Calculated properties

With PET-OMat-S (machine-learned potential), we obtain for the L21-TiNi₂Al(110) surface (slab thickness = 8.3 Å) a surface energy of 1.8 J/m². With optB88-vdW, we obtain for the TiNbN₂(001) surface (space group I4₁/amd) (slab thickness = 10.7 Å) (remark: doubtful: it includes the strain energy of another functional's geometry) a surface energy of 1.6 J/m². With DFT (PBE), we obtain for the Al₆P₃Sb₂As(100) surface (space group C2) (slab thickness = 18.4 Å) a surface energy of 0.6 J/m². Calculations on the (100) surface of MgHg2Te3 (space group I-4m2) (6.9 Å film) with MACE-MPA-0 (machine-learned potential) yield a surface energy of 0.2 J/m². With PET-OMAD-S (machine-learned potential), we obtain for the Al₄PBi₂Sb(112̄0) surface (space group P3m1) (slab thickness = 6.5 Å) a surface energy of 0.5 J/m². Calculations on the SnSiO₄(010) surface (space group Cmmm) (slab thickness = 16.3 Å) with DFT (PBE) yield a surface energy of 1.1 J/m². Calculations on the Ruddlesden–Popper LiLaTiO₄(100) surface (slab thickness = 9.4 Å) with PBEsol+U (remark: doubtful: it includes the strain energy of another functional's geometry) yield a surface energy of 1.1 J/m². Calculations on the LiScS₂(112̄0) surface (space group R3̄m) (slab thickness = 3.7 Å) with optB88-vdW (remark: doubtful: it includes the strain energy of another functional's geometry) yield a surface energy of 0.9 J/m². With DFT-LDA, we obtain for the Al₂CS(112̄0) surface (space group R3m) (slab thickness = 13.8 Å) (remark: doubtful: it includes the strain energy of another functional's geometry) a surface energy of 1.4 J/m². With PBE+D3(BJ), we obtain for the α-quartz GeO₂(0001) surface (space group P3₂21) (slab thickness = 7.5 Å) (remark: doubtful: it includes the strain energy of another functional's geometry) a surface energy of 1.1 J/m². With r2SCAN meta-GGA, we obtain for the Cs₂ZrI₆(111) surface (space group Fm3̄m) (slab thickness = 20.0 Å) a surface energy of 0.1 J/m². With DFT (PBEsol), we obtain for the MnP-type NiGe(100) surface (slab thickness = 5.4 Å) (remark: doubtful: it includes the strain energy of another functional's geometry) a surface energy of 1.9 J/m². Calculations on the C38-type MnAlGe(100) surface (slab thickness = 7.7 Å) with DFT (PBEsol) yield a surface energy of 1.7 J/m². Calculations on the (010) surface of TiIrSi2 (space group Pmc21) (4.7 Å film) with PET-OMAD-S (machine-learned potential) yield a surface energy of 1.5 J/m². Calculations on the PtSeTe(112̄0) surface (space group P3m1) (slab thickness = 9.8 Å) with DFT (PBE) yield a surface energy of 0.7 J/m². Calculations on the Ruddlesden-Popper Sr₂TiO₄(001) surface (slab thickness = 12.5 Å) with DFT (PBEsol) yield a surface energy of 0.7 J/m². With DFT (PBEsol), we obtain for the (100) surface of Al3PAs2 (space group I-4m2) (9.9 Å film) a surface energy of 0.9 J/m². With DFT (PBE), we obtain for the Ge₃SSeTe(112̄0) surface (space group P3m1) (slab thickness = 9.9 Å) (remark: doubtful: it includes the strain energy of another functional's geometry) a surface energy of 0.2 J/m². Calculations on the Cu₂TeSe(112̄0) surface (space group P6̄m2) (slab thickness = 8.1 Å) with SevenNet-0 (machine-learned potential) yield a surface energy of 0.0 J/m². In the lab, Pd (fcc, Fm-3m) shows a mean surface energy of 2.1 J/m². With DFT (PBE), we obtain for the hexagonal close-packed Pd(0001) surface (slab thickness = 4.6 Å) a surface energy of 1.3 J/m². Calculations on the (001) surface of FeB-type TiSi (space group Pnma) (9.9 Å film) with DFT (PBEsol) yield a surface energy of 2.7 J/m². Calculations on the Pd₂Ga(010) surface (space group Pnma) (slab thickness = 6.2 Å) with PET-OMat-S (machine-learned potential) yield a surface energy of 1.3 J/m². Calculations on the (010) surface of monoclinic HfO2 (space group P21/c) (7.7 Å film) with DFT (PBE) (remark: doubtful: it includes the strain energy of another functional's geometry) yield a surface energy of 2.6 J/m². With PET-OMat-S (machine-learned potential), we obtain for the CdSnS₂(110) surface (space group P4/mmm) (slab thickness = 5.6 Å) a surface energy of 0.1 J/m². Calculations on the Nb₂C(112̄0) surface (space group P3̄m1) (slab thickness = 7.8 Å) with DFT (PBE) yield a surface energy of 2.9 J/m². With SevenNet-0 (machine-learned potential), we obtain for the (110) surface of B2 YIr (space group Pm-3m) (4.8 Å film) a surface energy of 1.1 J/m². Calculations on the HfZr₂N₃(010) surface (space group C2/m) (slab thickness = 14.4 Å) with optB88-vdW (remark: doubtful: it includes the strain energy of another functional's geometry) yield a surface energy of 3.0 J/m². With MACE-MPA-0 (machine-learned potential), we obtain for the TiVO₄(100) surface (space group Pmn2₁) (slab thickness = 8.7 Å) a surface energy of 1.0 J/m². With DFT (PBE), we obtain for the cinnabar-type HgSe(101̄0) surface (slab thickness = 13.5 Å) (remark: doubtful: it includes the strain energy of another functional's geometry) a surface energy of 0.2 J/m². Calculations on the TiNbC₂(101̄0) surface (space group R3̄m) (slab thickness = 3.6 Å) with r2SCAN meta-GGA (remark: doubtful: it includes the strain energy of another functional's geometry) yield a surface energy of 2.9 J/m². With MACE-MPA-0 (machine-learned potential), we obtain for the WTi₃C₄(112̄0) surface (space group R3̄m) (slab thickness = 7.7 Å) a surface energy of 3.1 J/m². With DFT (PBE), we obtain for the Ta₃Ti(010) surface (space group Cmmm) (slab thickness = 9.3 Å) a surface energy of 2.2 J/m².